crystal	space group	case	theory	remark	substitutional energy [eV]
Ba2LaNbO6	C2/m	Cd_Nb defect, 1-in-4 replacement	r2SCAN+rVV10	-	11.4
Nb3GaC2	P63/mmc	Hf substituting for Nb (3-fold site), 1 in 24	r2SCAN+SOC	doubtful: it includes the strain energy of another functional's geometry	-0.5
CsCu4S3	P4/mmm	Ni_Cu defect, 1-in-16 replacement	PBEsol	-	0.0
Rh2CuAl	Fm-3m	Mn_Cu defect, 1-in-8 replacement	SevenNet-0 (machine-learned potential)	-	-0.5
YSc2In3N6	Pmmm	C substituting for N (next to 2 In and 4 Sc), 1 in 12	SevenNet-l3i5 (machine-learned potential)	-	2.6
CrHfCN	P4/mmm	Si_C defect, 1-in-8 replacement	r2SCAN	doubtful: it includes the strain energy of another functional's geometry	4.4
Zn2BiVO6	P-1	Ti substituting for Bi, 1 in 4	vdW-DF-cx	doubtful: it includes the strain energy of another functional's geometry	-3.5
Heusler FeCo2Ga	-	Ge_Fe defect, 1-in-8 replacement	PET-OMat-S (machine-learned potential)	-	0.1
Pd2Sn	Pnma	W_Sn defect, 1-in-8 replacement	MS-B86bl	doubtful: it includes the strain energy of another functional's geometry	2.9
CsCl-type RuSi	Pm-3m	Au substituting for Si, 1 in 16	PBEsol	doubtful	3.0
Y6In2N	Fm-3m	Ge_In defect, 1-in-8 replacement	rMS-RPBEl	doubtful: it includes the strain energy of another functional's geometry	0.2
Ba2GaSn6	Fm-3m	Ge_Ga defect, 1-in-4 replacement	optB88-vdW	doubtful: it includes the strain energy of another functional's geometry	0.4
ScCu9Ga2	C2/m	Cd_Ga defect, 1-in-6 replacement	PET-OMat-S (machine-learned potential)	-	0.1
tetragonal iron disilicide	-	Pb_Si defect, 1-in-16 replacement	HSE06	-	3.3
Ca2Pt3AlSi4	C222	Ni_Pt defect (4-fold site), 1-in-9 replacement	r2SCAN	doubtful: it includes the strain energy of another functional's geometry	1.2
Ta4Ir5	I4/mmm	Cu_Ir defect (next to 6 Ir and 6 Ta), 1-in-15 replacement	r2SCAN	-	1.7
ordered In0.125Ga0.625Al0.25As	R3m	Pb_Al defect (site 1 of 2), 1-in-6 replacement	PET-OMat-S (machine-learned potential)	-	1.7
ordered Mg0.5Cd0.25Zn0.25O	P3m1	P_O defect (next to 1 Cd and 3 Zn), 1-in-16 replacement	HSE06	doubtful: it includes the strain energy of another functional's geometry	4.6
Mn2Co21B6	Fm-3m	Cu_Co defect (3-fold site), 1-in-21 replacement	r2SCAN+rVV10	doubtful: it includes the strain energy of another functional's geometry	0.3
SbS	P-3m1	Bi substituting for Sb (site 2 of 3), 1 in 18	r2SCAN-L	doubtful: it includes the strain energy of another functional's geometry	-0.7
rhombohedral bismuth selenide	R-3m	Te_Se defect (6-fold site), 1-in-21 replacement	PET-OMat-S+D3(BJ) (machine-learned potential)	-	0.5
wolframite-type gallium tantalate	-	Rh_Ta defect, 1-in-4 replacement	r2SCAN	-	9.3
La2Ni3MnGe4	P-4m2	In_Ge defect (site 1 of 3), 1-in-16 replacement	r2SCAN	-	0.8
MgNb2Ir2	P4/mbm	W_Nb defect, 1-in-12 replacement	PET-OMat-S (machine-learned potential)	-	0.8